DFT (PBE) run on bcc Fe (Im-3m), (110) surface, 13.8 Å film (remark: doubtful: it includes the strain energy of another functional's geometry) finished: surface energy γ = 2.66 J/m²; vs experiment: Fe (bcc, Im-3m): mean surface energy = 2.1 J/m²
DFT (PBEsol) run on ordered Hf₀.₅Zr₀.₅ (P-6m2), (11-20)-oriented surface, 4.8 Å thick finished: density of states N(E) averaged over approximately E_F ± 0.2 eV = 1.270 states/eV per atom